Simulation summary

* isolated slab with 6 metal-atom layers built from bulk ferroelectric Pca21 HfO2 in the (010) orientation, polar axis c, with 1 HCl taken up on each face per 26 Å² cell: r2SCAN on r2SCAN+rVV10 geometries (remark: not checked against measurements; sensitive to the arrangement of H) magnitude of the vacuum-level step across the film 0.00 eV
* gas-phase dissociation GaBr3(NHMe2) → GaBr3 + HNMe2: ωB97M-V//ωB97X-D3(BJ) (remark: not checked against measurements) BDE(0 K) 1.54 eV
* diffusion of the Al vacancy along the (211) twin boundary in θ-CuAl2: RPBE (remark: not checked against measurements) E_seg relative to the same defect in bulk CuAl2 (negative = bound) -0.59 eV
* dissociative ionization of gaseous IrCl2(NH2) into IrCl(NH2) + Cl⁺ + 2 e⁻ by electron impact: CCSD(T)//ωB97X-D3(BJ) (remark: not checked against measurements; includes a large, rough spin-orbit shift; a ground state's spin is unsure; spin-contaminated) reaction threshold energy from thermochemistry at 0 K 16.03 eV
* isolated neutral Br–Ta atom pair, lowest electronic state found, head-on collision, by centre-of-mass energy: scalar-relativistic MP2 (remark: not checked against measurements; lacks spin-orbit coupling, which matters here) r_min(E = 30 eV) 1.427 Å, r_min(E = 100 eV) 1.162 Å
* the reaction RuO(hfac)* → RuO* + hfac* on Ru(0001), hfac: hexafluoroacetylacetonate: r2SCAN+rVV10//rev-vdW-DF2 (remark: this method puts whole depositions too far uphill) reaction energy E_rxn, non-interacting separate adsorbates 0.18 eV
* amorphous In-Ga-Zn oxide (In:Ga:Zn = 3:1:2), O atom (bonded to 1 In, 1 Ga and 1 Zn at 1.80 to 2.12 Å), defect-free, quenched sample 7: HSE06 on r2SCAN geometries (remark: such values missed their lab check; a learned potential made the glass) ¹⁷O quadrupole coupling C_Q (eQV_zz/h) 5.30 MHz
* amorphous Al2O3 with 7.2 OH per nm², reaction O-[C3H9Si]* + Hf(NMe2)4 → O-Hf(NMe2)3* + [C3H9Si]NMe2 (Hf(NMe2)4 = tetrakis(dimethylamido)hafnium) at a full inhibitor layer of (dimethylamino)trimethylsilane (bound by SiMe3(NMe2) + H* → SiC3H9* + C2H7N; 2.7 per nm²), less one molecule per cell,, 1.11 nm² cell, gas at 10 Pa: transition-state theory on r2SCAN+rVV10 (remark: not checked against measurements; one patch of a glass that a learned potential made; the slab has a lower form; with estimated vibrations) log10 A (s⁻¹), reaction from the adsorbed state, 250 °C 8.6, log10 of the surface reaction rate constant relative to the adsorbed state, k in s⁻¹, T = 250 °C -2.4
* electron-induced ion-pair dissociation of gaseous CoBr(CO)2 into CO⁺ and CoBr(CO)⁻: B2GP-PLYP-D3(BJ)//ωB97X-D3(BJ) (remark: not checked against measurements) reaction threshold energy from thermochemistry at 0 K 13.67 eV
* gas-phase DEA reaction GeF(NH2)3 + e⁻ → Ge(NH2)3⁻ + F: r2SCAN-D4//ωB97X-D3(BJ) (remark: not checked against measurements) reaction threshold energy from thermochemistry at 0 K 4.10 eV
* silicon, substitutional B adjacent to a Si vacancy (BSi–VSi), in the lowest form on its migration path: HSE (remark: a rival form or path lies close; the same calculation in r2SCAN missed its lab check) lowest eigenvalue of the elastic dipole tensor in charge state 0 (positive for lattice expansion) -26.3 eV, middle principal value of the elastic dipole tensor Pij at q = 0 (positive = expands the crystal) -10.2 eV, elastic dipole tensor, max. principal value (q = 0, > 0 for expansion) -5.1 eV
* an isolated pair of neutral As and Bi atoms, lowest electronic state found, relative to the separate atoms: scalar-relativistic MP2 (remark: not checked against measurements; lacks spin-orbit coupling, which matters here) interaction energy at a separation of 1.1 Å 149.7 eV, interaction energy at a separation of 1.2 Å 96.12 eV, interaction energy at a separation of 1.3 Å 62.21 eV, interaction energy at a separation of 1.4 Å 40.14 eV, interaction energy at a separation of 1.5 Å 25.44 eV, interaction energy at a separation of 1.6 Å 15.51 eV
* gaseous GeCl2I2, name: dichlorodiiodogermane: binary-encounter-Bethe (BEB) theory on Hartree-Fock orbitals with an ωB97M-V threshold (remark: not checked against measurements) σ_max (total electron-impact ionization) 18.4 Å², electron energy at which the ionization cross section peaks 62 eV
* MoOF adsorbed on Mo(110): r2SCAN+rVV10//rev-vdW-DF2 (remark: the same calculation in rev-vdW-DF2 missed its lab check) adsorption energy (negative values indicate binding) -5.58 eV, formation energy relative to Mo(s), HF(g), H2O(g) and H2(g) -2.18 eV
* pentatitanium trisilicide [P63/mcm], Ni diffusing by the vacancy mechanism, on Ti's site, paired with a vacancy of Ti: r²SCAN (remark: not checked against measurements; a lower electronic state may exist; activation energies built on it missed their lab check) diffusion barrier along [001] 2.50 eV, highest saddle-point energy for solute jumps, relative to the most stable solute–vacancy pair 1.71 eV
* the gas-phase dissociative ionization e⁻ + CoCl(OH) → CoCl + OH⁺ + 2 e⁻: CCSD(T)//ωB97X-D3(BJ) (remark: not checked against measurements; spin-contaminated) reaction threshold energy from thermochemistry at 0 K 17.33 eV
* unsaturated bond on a Si atom bonded to three O atoms, close to the interface of SiO2 on Si0.75Ge0.25(001) strained to match Si, 3.6 Å into the amorphous SiO2 from interface 2, total charge 0, reaction: Si• + H2 → Si-H + H: HISS + transition-state theory with a kT/h prefactor (remark: one path at one site in one model; the same calculation in HSE06 missed its lab check) base-10 logarithm of the zero-point-corrected forward rate in s⁻¹ at 125 °C 8.0, base-10 logarithm of the zero-point-corrected forward rate in s⁻¹ at 400 °C 10.3
* pristine W(110), reaction [CHO2]* + Hf(NMe2)4 → NMe2* + [CHO2]Hf(NMe2)3* (Hf(NMe2)4 = tetrakis(dimethylamido)hafnium) at a full inhibitor layer of HCOOH (bound by HCOOH → CHO2* + ½ H2; 7.4 per nm²), less one molecule per cell,, 1.48 nm² cell, gas at 10 Pa: transition-state theory on r2SCAN+rVV10 (remark: not checked against measurements; an unconfirmed saddle; the product can fall back, so it assumes a further step that takes 1 s; with estimated vibrations) log10 of the site-normalised net rate (s⁻¹) at 150 °C, parallel reactions not considered -16.9, log10 of the site-normalised net rate (s⁻¹) at 250 °C, parallel reactions not considered -15.1, log10 of the site-normalised net rate (s⁻¹) at 350 °C, parallel reactions not considered -15.3
* amorphous In-Zn-O with In:Zn = 5:1, O atom (bonded to 3 In; 2.40 Å from the defect) at interstitial H (charge -1; as a hydroxyl; nearest metals Zn at 2.1 Å, In at 2.5 Å, In at 2.5 Å, In at 2.6 Å and In at 3.2 Å): r²SCAN (remark: not checked against measurements; a learned potential made the glass; it may ionize in a larger cell; metals trap two of the electrons, and in HSE06 such forms are almost never as stable as charge +1; without the cell's charged background, about 0.2 eV higher per unit of positive charge; with the core hole its sign may differ) initial-state O 1s binding energy relative to the average for oxygen in the defect-free film -0.17 eV, initial-state oxygen 1s core-electron binding energy minus that of the same atom without the defect -0.11 eV
* Ir(111)-(2×2) with 0.25 ML of O in fcc sites, C atom (in C9H15Pt; bonded to 3 H and Pt; 5.4 Å above the adsorbate-free surface's top heavy atom) of the adsorbed product of the step Pt(MeCp)Me3 → C9H15Pt* + H* (Pt(MeCp)Me3 dissociates at a C-H bond of the ring's methyl), coverage 0.98 per nm²: r2SCAN ΔSCF on r2SCAN+rVV10 geometries (remark: not checked against measurements; the product may have lower forms) initial-state part of the C 1s shift (relative to C bonded to 3 H and Pt in gaseous Pt(MeCp)Me3, after adding the adsorbate-free surface's work function) 2.33 eV
* an isolated pair of neutral Ar and Ga atoms, lowest electronic state found, spin-unrestricted: scalar-relativistic r2SCAN mean-square total spin ⟨S²⟩ at a distance of 0.2 Å 3.76, mean-square total spin ⟨S²⟩ at a distance of 0.25 Å 0.75, mean-square total spin ⟨S²⟩ at a distance of 0.3 Å 0.75, mean-square total spin ⟨S²⟩ at a distance of 0.35 Å 0.75, mean-square total spin ⟨S²⟩ at a distance of 0.4 Å 0.77, mean-square total spin ⟨S²⟩ at a distance of 0.45 Å 0.76
* glassy InGaZnO4, Zn atom (bonded to 4 O; 3.81 Å from the defect) at an O vacancy (charge 0; the missing O was bonded to 2 In and 2 Zn; nearest metals In at 1.4 Å, Zn at 1.8 Å, In at 2.4 Å, Zn at 2.8 Å and In at 3.8 Å): r²SCAN (remark: such values missed their lab check; a learned potential made the glass) ⁶⁷Zn NMR quadrupolar coupling parameter C_Q 36.1 MHz, asymmetry parameter η of the electric field gradient tensor 0.23
* InMe3 adsorbed on bare Si0.5Ge0.5(100), with buckled dimers (p(2×2)), coverage 0.82 per nm², reacted: split into InCH3 (on Ge and Si), CH3 (on Ge) and CH3 (on Si), 2 In-C bonds opened: RPBE-D3//r2SCAN+rVV10 (remark: the same calculation in r2SCAN+rVV10 missed its lab check; one random arrangement of the alloy) energy of reactive adsorption from the gas phase, negative for exothermic adsorption -3.41 eV
* CH4 on Hf/N-terminated HfN(100): rev-vdW-DF2 (remark: the program warned about an electronic state) change in zero-point energy upon adsorption 0.03 eV, q_ads (Bader) -0.05 e, adsorbate-induced work function change, one adsorbate per 1.03 nm² -0.18 eV, highest harmonic vibrational frequency of the adsorbate 3062 cm^-1